Simulation summary

Compound & Space group & Case & Theory & Remark & Result \\
\hline
cubic In₂O₃ & - & tellurium replacing oxygen, μ_tot(q = +5) = 1 μB, μ_tot(q = +4) = 0 μB & r2SCAN + one-dimensional multiphonon theory with HSE06 coupling & one charge is never the lowest (negative U); it has rearranged away from the named sites; an unsure charge correction; one charge would lose its carrier to a band; from an extrapolated curve; other routes probably dominate; depends on where the coupling is taken; such values missed their lab check badly, and real capture can be far faster & electron-capture cross section of the +5 charge state at 300 K, direct multiphonon process 1.9e-16 cm² \\
4H-SiC & - & sulfur replacing carbon neighboring a native carbon interstitial, C site with quasi-cubic stacking, spin magnetic moments of 1 μB in the +3 charge state and 0 μB in the +2 charge state, with the +2 state in a metastable atomic configuration & r2SCAN + one-dimensional multiphonon theory with HSE06 coupling & the pair isn't bound at some charges; the repulsion is overstated; such values missed their lab check badly, and real capture can be far faster & hole trapping cross-section at 300 K, direct multiphonon mechanism, trap charge +2 before capture 3.3e-21 cm² \\
ordered Hf₀.₅Zr₀.₅O₂ & No. 7 & tantalum replacing hafnium neighboring hydrogen at an interstitial site, M_tot = 1 μ_B at q = +1, M_tot = 0 μ_B at q = 0, metastable state at q = +1 & HISS + one-dimensional multiphonon theory with HSE06 coupling & one charge is never the lowest (negative U); a lower electronic state was found; one vibration describes it poorly; the host also self-traps holes; such values missed their lab check badly, and real capture can be far faster & hole trapping cross-section at 300 K, direct multiphonon mechanism, trap charge 0 before capture 4e-18 cm² \\
diamond cubic Si & No. 227 & substitutional zinc atom neighboring fluorine at an interstitial site, μ_tot(q = 0) = 1 μB, μ_tot(q = -1) = 0 μB & HSE06 + one-dimensional multiphonon theory & from an extrapolated curve; other routes probably dominate; such values missed their lab check badly, and real capture can be far faster & electron-capture cross section of the 0 charge state at 300 K, direct multiphonon process 5.9e-19 cm²; electron-capture cross section of the 0 charge state at 150 K, direct multiphonon process 9.8e-21 cm²; electron-capture cross section of the 0 charge state at 450 K, direct multiphonon process 5.9e-18 cm²; Cn (300 K, direct multiphonon capture, defect charge q = 0 before capture) 1.2e-11 cm³/s; Eσ for electron capture near 300 K, initial charge state q = 0 0.16 eV; hole trapping cross-section at 300 K, direct multiphonon mechanism, trap charge -1 before capture 2.5e-15 cm² \\
baddeleyite-type HfO₂ & - & carbon replacing oxygen neighboring silicon replacing hafnium, O site surrounded by 4 Hf atoms averaging 2.20 Å away, m_tot(q = 0) = 0 μB, m_tot(q = -1) = 1 μB & HSE06 + one-dimensional multiphonon theory & it has rearranged away from the named sites; one charge is never the lowest (negative U); a lower electronic state was found; one vibration describes it poorly; the host also self-traps holes; other routes probably dominate; such values missed their lab check badly, and real capture can be far faster & hole trapping cross-section at 300 K, direct multiphonon mechanism, trap charge -1 before capture 1.7e-19 cm²; hole trapping cross-section at 150 K, direct multiphonon mechanism, trap charge -1 before capture 8.4e-20 cm²; hole trapping cross-section at 450 K, direct multiphonon mechanism, trap charge -1 before capture 5.7e-19 cm²; direct multiphonon rate coefficient for hole capture at T = 300 K into the defect with initial charge q = -1 1.2e-12 cm³/s; apparent activation energy Eσ for hole capture at charge -1, from the cross-section near 300 K 0.06 eV \\